Within r2SCAN+rVV10, the reaction Ti-O + HF → Ti-F + H-O of one molecule with one Ti-O bond in amorphous TiO2 network (prior to adsorption, one representative bond of length 1.95 Å between the Ti to be attacked (bound to 6 O) and the leaving O (bound to 3 Ti, at 107° and 135° to the bond)) (remark: a learned potential made the glass) is found to have an atoms-in-molecules (AIM) charge on the Ti undergoing attack of 2.33 e and a q_Bader(leaving O) of -1.19 e.